- amorphous In-Ga-Zn-O (In:Ga:Zn = 10:1:1), In atom (bonded to 5 O; 2.75 Å from the defect) at an O vacancy holding one H (charge +1; as H on metal; the missing O was bonded to 3 In and 1 Zn; nearest metals In at 2.2 Å, In at 2.3 Å, Zn at 2.7 Å, In at 2.7 Å and Zn at 3.6 Å): LAK on r2SCAN geometries (remark: such values missed their lab check, which had only other elements; a learned potential made the glass) quadrupole coupling constant C_Q of ¹¹⁵In -418 MHz